{"formula": "saturated GaAs(110) with one Ga–OH bond per topmost Ga and one As–H bond per topmost As", "case": "band of the symmetric Mo-O stretch of O bonded to Mo (one mode per cell) at the reacting site after the step O-H* + MoO2Cl2 → O-MoO2Cl* + HCl, 1.4 nm² per periodic cell", "xc": "r2SCAN+rVV10", "remark": "the product may have lower forms", "mean length of the stretching bonds [Å]": 1.704, "Cartesian force constant between the bond's two atoms (along the bond) [eV/Å²]": 45.6}